compound & case & theory & remark & result \\
\hline
gas-phase conversion of NbCl₅ to Nb(SiCl₃)Cl₄ via silylation by SiHCl₃ with release of HCl & - & CCSD(T)//ωB97X-D3(BJ) & not checked against measurements & reaction enthalpy at 298 K 95.3 kJ/mol \\
gas-phase reaction CH3N(CH3)CH2CHNCH3 → CH3N(CH3)CH2CHN + CH3 & - & ωB97M(2)//PBE0-D3(BJ) & not checked against measurements & reaction enthalpy at 298 K 315.8 kJ/mol \\
the gas-phase reaction SiMe3(NMe2) + H2O → SiMe2(NMe2)(OH) + CH4 & - & ωB97M-V//PBE0-D3(BJ) & - & reaction enthalpy at 298 K -112.4 kJ/mol; Gibbs energy of reaction at 298 K and 1 bar -110 kJ/mol; Gibbs energy of reaction at 500 K and 1 bar -108 kJ/mol; Gibbs energy of reaction at 700 K and 1 bar -106 kJ/mol \\
gas-phase reaction HfI4 + cyclo[NHSiH2NHSiH2] → Hf(cyclo[NSiH2NHSiH2])I3 + HI & second reactant: a molecular model of a silazane ring of two Si; surface modeled: silicon nitride & PW6B95-D3(BJ)//ωB97X-D3(BJ) & not checked against measurements; a structure keeps a stray imaginary mode & reaction enthalpy at 298 K 27.3 kJ/mol \\